Calculated properties

a-Ga-Zn-O (cation ratio Ga:Zn = 1:2), Zn atom (bonded to 4 O; 3.99 Å from the defect) at an O vacancy with one H 4.0 Å away (charge -1; as H on metal; the missing O was bonded to 1 Ga and 2 Zn; the metals nearest to the vacant site are Zn at 1.4 Å, Zn at 1.7 Å, Ga at 2.1 Å, Ga at 3.1 Å and Zn at 3.2 Å); r²SCAN (remark: such values missed their lab check; a learned potential made the glass; metals trap two of the electrons, and in HSE06 such forms are almost never as stable as charge +1); C_Q(⁶⁷Zn): 22.2 MHz; electric field gradient asymmetry parameter: 0.80
a-Ga-Zn-O (cation ratio Ga:Zn = 1:5), Zn atom (bonded to 4 O at 1.91 to 2.30 Å), pristine, quenched model 7; r²SCAN (remark: such values missed their lab check; a learned potential made the glass); C_Q(⁶⁷Zn): 27.4 MHz; electric field gradient asymmetry parameter: 0.79
a-In-Zn-O (cation ratio In:Zn = 1:2), Zn atom (neighbours O at 1.88, 1.98 and 2.08 Å; H at 1.60 Å; nearest metal Zn at 2.58 Å; 1.6 Å from the defect) at interstitial H (charge -1; as H on metal; nearest metals Zn at 1.6 Å, Zn at 1.7 Å, Zn at 3.2 Å, Zn at 3.2 Å and Zn at 3.2 Å); r²SCAN (remark: such values missed their lab check; a learned potential made the glass; usually not the lowest form at this charge; the sign means little, as η is near 1); C_Q(⁶⁷Zn): 26.2 MHz; electric field gradient asymmetry parameter: 0.96
a-In-Zn-O (cation ratio In:Zn = 1:5), Zn atom (bonded to 4 O; 3.35 Å from the defect) (the higher in coupling of 2 such) at an O vacancy (charge 0; the missing O was bonded to 2 In and 2 Zn; nearest metals In at 1.7 Å, Zn at 1.9 Å, Zn at 2.1 Å, In at 2.9 Å and Zn at 3.2 Å); HSE06 on r2SCAN geometries (remark: such values missed their lab check; a learned potential made the glass; it may ionize in a larger cell); C_Q(⁶⁷Zn): 16.1 MHz
a-Ga-Zn-O (cation ratio Ga:Zn = 1:1), Zn atom (bonded to 4 O; 3.18 Å from the defect) at interstitial H (charge -1; as H on metal; nearest metals Zn at 1.7 Å, Ga at 1.8 Å, Zn at 3.1 Å, Zn at 3.2 Å and Ga at 3.2 Å); LAK on r2SCAN geometries (remark: such values missed their lab check; a learned potential made the glass; usually not the lowest form at this charge; the sign means little, as η is near 1); C_Q(⁶⁷Zn): 19.9 MHz
amorphous oxide with a metal composition of In:Ga:Zn = 2:1:3, Zn atom (bonded to 4 O; 2.51 Å from the defect) at interstitial H (charge -1; as H on metal; nearest metals In at 1.8 Å, Ga at 1.9 Å, Zn at 2.5 Å, Zn at 3.2 Å and In at 3.3 Å); HSE06 on r2SCAN geometries (remark: such values missed their lab check; a learned potential made the glass; usually not the lowest form at this charge; includes a lasting rearrangement of the glass); C_Q(⁶⁷Zn): 22.9 MHz
amorphous Ga-Zn oxide (Ga:Zn = 2:1), Zn atom (bonded to 5 O; to 4 O without the defect; 2.62 Å from the defect) (the lower in coupling of 2 such) at interstitial H (charge +1; as a hydroxyl; nearest metals Ga at 2.3 Å, Zn at 2.6 Å, Zn at 2.6 Å, Ga at 3.0 Å and Zn at 3.3 Å); LAK on r2SCAN geometries (remark: such values missed their lab check; a learned potential made the glass); C_Q(⁶⁷Zn): 9.6 MHz
amorphous oxide with a metal composition of In:Ga:Zn = 1:3:6, Zn atom (bonded to 4 O; 2.86 Å from the defect) at an O vacancy holding one H (charge +1; as H on metal; the missing O was bonded to 4 Zn; nearest metals Zn at 2.0 Å, Zn at 2.0 Å, Zn at 2.9 Å, Zn at 2.9 Å and Zn at 3.3 Å); HSE06 on r2SCAN geometries (remark: such values missed their lab check; a learned potential made the glass); C_Q(⁶⁷Zn): 28.7 MHz